Simulation summary

| formula | space group | system | method | result |
|---|---|---|---|---|
| Zr2C | R-3m | - | vdW-DF-cx | formation energy -0.70 eV/atom |
| BaMnTeO6 | P312 | - | DFT (r2SCAN) | volume 14.6 Å³/atom |
| InAsSe | Pbam | - | r²SCAN+rVV10 | magnetic moment 0.00 μB/atom |
| Li2Ga7 | R3m | temperature: 300 | DFT (r2SCAN) | lattice thermal conductivity in its best direction at 300 K by the Boltzmann equation in r2SCAN 1.35 W/(m K); mean lattice thermal conductivity with one isotope of each element at 300 K by the Boltzmann equation in r2SCAN 1.33 W/(m K); share of the heat-carrying phonons' scattering that is by four-phonon collisions at 300 K by the Boltzmann equation in r2SCAN 8.2 %; free path beyond which half of the heat is carried at 300 K by the Boltzmann equation in r2SCAN 43.0 nm; lattice thermal conductivity along a at 300 K by the Boltzmann equation in r2SCAN 1.35 W/(m K); lattice thermal conductivity along b at 300 K by the Boltzmann equation in r2SCAN 1.35 W/(m K) |
| Al2GeTe | I-42d | - | HSEsol | electronic permittivity 9.88; lowest optical vibration at Γ 74 cm⁻¹; highest vibration at Γ, with the longitudinal shift 410 cm⁻¹ |
| Ga2SiTe | I-42d | carriers: electrons | a thermal average over PBEsol's bands (fitted to HSE06's, with spin-orbit coupling) | electrons' conductivity mass on HSE06's bands 0.426 mₑ |
| Sc3HfO4 | Cmmm | - | DFT (r2SCAN) | magnetic moment 0.00 μB/atom |
| Si2ON2 | Cmc21 | - | DFT-PBEsol | electronic permittivity 3.41; lowest optical vibration at Γ 178 cm⁻¹; highest vibration at Γ, with the longitudinal shift 1197 cm⁻¹; mean frequency of the polar vibrations 563 cm⁻¹ |
| B33 ZrAl | - | (111) slab | r²SCAN+rVV10 | work function 4.21 eV |
| Sr2RhC2 | P-3m1 | - | r²SCAN, at 300 K with vibrations | volume at 300 K with vibrations by r2SCAN 21.20 Å³ per atom |
| Ir2Au | P-3m1 | - | DFT (r2SCAN) | formation energy 0.23 eV/atom |
| Y2PdSb2 | P-4m2 | - | r²SCAN+rVV10 | bulk modulus 81 GPa |
| URuSb2 | P4/nmm | - | DFT (r2SCAN) | formation energy -0.52 eV/atom |
| MgZnO2 | Pna2_1 | temperature: 300, grain: 20 | DFT (r2SCAN) | lattice thermal conductivity in its best direction at 300 K by the Boltzmann equation in r2SCAN 27.00 W/(m K); mean lattice thermal conductivity with one isotope of each element at 300 K by the Boltzmann equation in r2SCAN 26.36 W/(m K); share of the heat-carrying phonons' scattering that is by four-phonon collisions at 300 K by the Boltzmann equation in r2SCAN 5.3 %; free path beyond which half of the heat is carried at 300 K by the Boltzmann equation in r2SCAN 160.0 nm; lattice thermal conductivity along a at 300 K by the Boltzmann equation in r2SCAN 23.65 W/(m K); lattice thermal conductivity along b at 300 K by the Boltzmann equation in r2SCAN 24.26 W/(m K) |
| LiSi2N3 | Cmc2_1 | - | DFT (r2SCAN) | lattice thermal conductivity in its best direction at 300 K by the Boltzmann equation in r2SCAN 70.38 W/(m K) |
| SrMg3SnN4 | Cm | - | HSE06 with spin-orbit coupling, on the junction's k-mesh | calculated band gap of the junction's crystal, with spin-orbit coupling 2.03 eV |